| Crystal | System | Method | In-As bond distance (bond to the leaving group) [Å] | Imaginary frequency magnitude [cm⁻¹] |
|---|---|---|---|---|
| first transition state in the aqueous oxidation of the In-As bond of In(OH)2(H2O)-AsH2 (a cluster model of InAs) by H2O2 | 3 further explicit waters, etchant at 1 mol/L, multistep oxidation; at this point: As-O forms, O-O breaks and 2 H transfers | B3LYP-D4/C-PCM | 2.585 | 548 |